Task: estimate the MACE-MPA-0 (machine-learned potential) result for Al<sub>2</sub>V<sub>3</sub>Mo<sub>2</sub> (space group R-3m).
Answer: bulk elastic modulus 183 GPa

Task: estimate the MACE-MPA-0 (machine-learned potential) result for AlGaSrSe4 (space group P4/nbm).
Answer: bulk elastic modulus 31 GPa

Task: estimate the GGA-PBEsol result for C (space group Fd-3m).
Answer: bulk elastic modulus 451 GPa
Measurements on it find a bulk modulus of 440 GPa (diamond).

Task: estimate the MACE-MPA-0 (machine-learned potential) result for CaRh2Sn7 (space group I4/mmm).
Answer: bulk elastic modulus 63 GPa

Q: What does PET-OMat-S (machine-learned potential) give for FeCoNi<sub>6</sub> (space group P4/mmm)?
A: The bulk elastic modulus is 173 GPa.

Task: estimate the r²SCAN result for Mg<sub>2</sub>Zr<sub>2</sub>Sc (space group I4/mmm).
Answer: bulk elastic modulus 64 GPa

Task: estimate the r²SCAN result for Hf<sub>6</sub>ZnBi<sub>2</sub> (space group P-62m).
Answer: bulk elastic modulus 115 GPa

Task: estimate the r²SCAN result for Ta<sub>5</sub>Co<sub>4</sub>Mo (space group P4/mmm).
Answer: bulk elastic modulus 238 GPa

Task: estimate the GGA-PBEsol result for TlCuCdS<sub>2</sub> (space group P2/c).
Answer: bulk elastic modulus 31 GPa

Task: estimate the GGA-PBEsol result for LuZr<sub>8</sub> (space group P6/mmm).
Answer: bulk elastic modulus 95 GPa

Q: What does PET-OMat-S (machine-learned potential) give for Mg3GaN3 (space group P63/mmc)?
A: The bulk elastic modulus is 91 GPa.

Q: What does PET-OMAD-S (machine-learned potential) give for ScPt<sub>2</sub>Au (space group P4/mmm)?
A: The bulk elastic modulus is 184 GPa.

Task: estimate the r²SCAN result for Cu<sub>3</sub>S<sub>2</sub>Se (space group R3m).
Answer: bulk elastic modulus 86 GPa

Task: estimate the GGA-PBEsol result for Cu<sub>7</sub>Ag (space group Fm-3m) (at the lattice parameters of Pd<sub>7</sub>Ag).
Answer: bulk elastic modulus 45 GPa

Q: What does HSE06 give for TiNi<sub>6</sub>Ge (space group P4/mmm)?
A: The bulk elastic modulus is 212 GPa.

Task: estimate the PET-MAD-S 1.6 (machine-learned potential) result for Fr<sub>4</sub>HgP<sub>2</sub> (space group R-3m).
Answer: bulk elastic modulus 17 GPa

Q: What does PET-OMat-S (machine-learned potential) give for Fe<sub>7</sub>V<sub>6</sub> (space group R-3m)?
A: The bulk elastic modulus is 170 GPa.

Q: What does EAM (force field) give for Pd<sub>4</sub>Ag<sub>5</sub> (space group Immm)?
A: The bulk elastic modulus is 134 GPa.

Q: What does PET-OMAD-S+D3(BJ) (machine-learned potential) give for Al2SeSCl2 (space group Pm)?
A: The bulk elastic modulus is 28 GPa.

Task: estimate the GGA-PBEsol result for Ca<sub>3</sub>Ag<sub>2</sub>Sn (space group P4/mmm).
Answer: bulk elastic modulus 43 GPa

Q: What does EAM (force field) give for Cu<sub>5</sub>CoPd<sub>3</sub>Pt (space group Pmm2)?
A: The bulk elastic modulus is 143 GPa.

Task: estimate the SevenNet-l3i5 (machine-learned potential) result for Ga7AlP4Bi4 (space group R3m).
Answer: bulk elastic modulus 51 GPa

Task: estimate the PET-OMat-S (machine-learned potential) result for Ni5ZnAl2 (space group Cmmm).
Answer: bulk elastic modulus 170 GPa

Task: estimate the MACE-MPA-0 (machine-learned potential) result for Rb<sub>2</sub>MgH<sub>4</sub> (space group I4/mmm).
Answer: bulk elastic modulus 24 GPa